Calculated properties

formula, symmetry, case, functional, remark, result
CaHf(PO4)2, C2/m, holes, r²SCAN with spin–orbit coupling, -, Seebeck coefficient S at T = 300 K and doping concentration 1e+18 cm⁻³ 761 μV K⁻¹; Seebeck coefficient S at T = 300 K and doping concentration 1e+19 cm⁻³ 563 μV K⁻¹; Seebeck coefficient S at T = 300 K and doping concentration 1e+20 cm⁻³ 364 μV K⁻¹; Seebeck coefficient S at T = 300 K and doping concentration 1e+21 cm⁻³ 164 μV K⁻¹
Mg4 S1 Te3, "Pmm2, no. 25", electrons, HSE06 with spin–orbit coupling, -, Seebeck coefficient S at T = 300 K and doping concentration 1e+18 cm⁻³ -320 μV K⁻¹; Seebeck coefficient S at T = 300 K and doping concentration 1e+19 cm⁻³ -141 μV K⁻¹; Seebeck coefficient S at T = 300 K and doping concentration 1e+20 cm⁻³ -39 μV K⁻¹
Mg6Ge2Si, Immm, holes, HSE06 with spin–orbit coupling, -, Seebeck coefficient S at T = 300 K and doping concentration 1e+18 cm⁻³ 516 μV K⁻¹; Seebeck coefficient S at T = 300 K and doping concentration 1e+19 cm⁻³ 321 μV K⁻¹; Seebeck coefficient S at T = 300 K and doping concentration 1e+20 cm⁻³ 150 μV K⁻¹; Seebeck coefficient S at T = 300 K and doping concentration 1e+21 cm⁻³ 44 μV K⁻¹
Ca4 S1 Se1 Te2, "P2/m, no. 10", holes, HSE06 with spin–orbit coupling, -, Seebeck coefficient S at T = 300 K and doping concentration 1e+18 cm⁻³ 386 μV K⁻¹; Seebeck coefficient S at T = 300 K and doping concentration 1e+19 cm⁻³ 199 μV K⁻¹; Seebeck coefficient S at T = 300 K and doping concentration 1e+20 cm⁻³ 68 μV K⁻¹; Seebeck coefficient S at T = 300 K and doping concentration 1e+21 cm⁻³ 28 μV K⁻¹
Ca4Se3S, P4/mmm, holes, HSE06 with spin–orbit coupling, -, Seebeck coefficient S at T = 300 K and doping concentration 1e+18 cm⁻³ 467 μV K⁻¹; Seebeck coefficient S at T = 300 K and doping concentration 1e+19 cm⁻³ 277 μV K⁻¹; Seebeck coefficient S at T = 300 K and doping concentration 1e+20 cm⁻³ 119 μV K⁻¹; Seebeck coefficient S at T = 300 K and doping concentration 1e+21 cm⁻³ 27 μV K⁻¹
O6 Pd1 Pt2 Sr1, "Cmmm, no. 65", holes, HSE06 with spin–orbit coupling, -, Seebeck coefficient S at T = 300 K and doping concentration 1e+18 cm⁻³ 698 μV K⁻¹; Seebeck coefficient S at T = 300 K and doping concentration 1e+19 cm⁻³ 500 μV K⁻¹; Seebeck coefficient S at T = 300 K and doping concentration 1e+20 cm⁻³ 303 μV K⁻¹; Seebeck coefficient S at T = 300 K and doping concentration 1e+21 cm⁻³ 114 μV K⁻¹
Ba2 Ge1 S2 Se2, "P2₁/m, no. 11", electrons, HSE06 with spin–orbit coupling, -, Seebeck coefficient S at T = 300 K and doping concentration 1e+18 cm⁻³ -442 μV K⁻¹; Seebeck coefficient S at T = 300 K and doping concentration 1e+19 cm⁻³ -252 μV K⁻¹; Seebeck coefficient S at T = 300 K and doping concentration 1e+20 cm⁻³ -106 μV K⁻¹; Seebeck coefficient S at T = 300 K and doping concentration 1e+21 cm⁻³ -36 μV K⁻¹
skutterudite rhodium triphosphide, -, holes, r²SCAN with spin–orbit coupling, "The undoped crystal's own electrons and holes change the coefficient by 10 μV/K or more up to 10²⁰ per cm³ at 300 K, up to 10²⁰ at 600 K and up to 10²⁰ at 900 K, and the second set's often at heavier doping and lower temperature too. Those values, of which some even have their sign reversed, hang on the overlap, and on giving electrons and holes the same relaxation time. r2SCAN can close a real gap. HSE06 gives these bands no gap", Seebeck coefficient S at T = 300 K and doping concentration 1e+18 cm⁻³ -25 μV K⁻¹; Seebeck coefficient S at T = 300 K and doping concentration 1e+19 cm⁻³ -23 μV K⁻¹; Seebeck coefficient S at T = 300 K and doping concentration 1e+20 cm⁻³ 5 μV K⁻¹